Computed values

compound; symmetry; system; theory; remark; workfunction [eV]
ScTiGe4; -; slab cut parallel to the (010) plane, about 9 Å thick (on the ordered crystal's own axes), with Y for the outermost Sc; DFT-r2SCAN; doubtful; 4.07
SrPtIn; Pnma; (010) surface, 9.1 Å film; DFT-PBEsol; -; 3.25
Mg6Ir2Ag; P-3m1; (11-20) facet, 6.8 Å film; DFT-r2SCAN; -; 4.00
Hf5ZrRu6; Cmmm; (010) facet, 13.6 Å film; optB88-vdW; -; 4.65
Sr2In3; Fdd2; (100) facet, 8.5 Å film; DFT-r2SCAN; -; 2.87
SrMg2Y; P4/mmm; (110) facet, 13.9 Å film; TASK; -; 2.95
AuSnSb2; I-42d; (110) facet, 4.5 Å film; DFT-r2SCAN; -; 4.78
Au3Ge2; P-1; (100) facet, 9.8 Å film; BEEF-vdW; -; 4.75
YCo2BGe; -; (100) film, about 7 Å thick (on the ordered crystal's own axes), with Cu for the outermost Co; DFT-r2SCAN; -; 3.50
Mg2Ru2P; P4/mbm; (100) facet, 12.0 Å film; HSEsol; -; 3.40
MgRh2Si; Fm-3m; (110) surface, 10.5 Å film; DFT-PBEsol; -; 4.42
ZrNi3Zn2; P-3m1; (10-10) facet, 3.6 Å film; DFT-r2SCAN; -; 3.45
Ni3InBi; P-6m2; (11-20) surface, 8.5 Å film; DFT (LDA); -; 4.60
Co2Pd3Ni4; C2/m; (001) facet, 11.0 Å film; DFT-PBEsol; -; 4.99
CoCrP2; Pmc2_1; (010) facet, 11.5 Å film; DFT-r2SCAN; -; 3.98
BaPtAuBiSb; P2_1/m; (100) facet, 9.8 Å film; DFT-HSE06; -; 3.76
Hf3Zr2CN4; I4mm; (110) facet, 4.5 Å film; DFT-r2SCAN; -; 2.78
Ti3Nb3GeSi2; -; slab cut parallel to the (10-10) plane, about 12 Å thick (on the ordered crystal's own axes); v2-sregTM; -; 4.31
CaAuBi2; I4/mmm; (100) facet, 4.7 Å film; DFT-r2SCAN; doubtful; 4.02
Co4PdAl5; P4/mmm; (110) facet, 7.9 Å film; DFT-HSE06; -; 4.73
WMn2Si; Fm-3m; (110) facet, 8.1 Å film; HISS; doubtful; 4.76
Mg5HfAu6; C2/m; (100) facet, 7.0 Å film; SG4; -; 3.99
Zr8Sn; I4/mmm; (110) facet, 6.8 Å film; DFT-r2SCAN; -; 3.91
CaRhSb2; P4/nmm; (100) surface, 4.3 Å film; DFT-r2SCAN; -; 4.52